(001) Au$_{4}$Pt surface (I4/mmm) / DFT (r2SCAN) / surface formation energy: 1.11 J m⁻²
(111) BaO$_{11}$V$_{4}$ surface (Cmc2$_{1}$) / r2SCAN+U / surface formation energy: 0.21 J m⁻²
beta-SO3 (P21/c), (20-1) surface / r2SCAN+rVV10 / surface formation energy: 0.13 J m⁻²
(101) N$_{4}$O$_{3}$Si$_{3}$Y$_{2}$ surface (P-42$_{1}$m) / DFT (r2SCAN) / surface formation energy: 1.72 J m⁻²